one-shot HSE06 on r2SCAN+rVV10 orbitals and geometries run on unsupported 5-cation-layer Hf0.5Zr0.5O2 (111) slab cleaved from the monoclinic P21/c phase, ordering: alternating Hf/Zr planes, surface substitution: O → 2 F, substitutions per face per cell: 1, cell area: 49 Å² (remark: not checked against measurements; the k-mesh can miss a band edge) finished: surface ionization potential on the side where the vacuum level lies higher = 8.62 eV, ionisation energy I measured to the lower of the slab's two vacuum levels = 8.60 eV, electron affinity of the surface with the higher vacuum level = 3.12 eV, electron affinity χ at the face with the lower vacuum level = 3.09 eV, calculated electronic band gap (counting any surface states) = 5.5 eV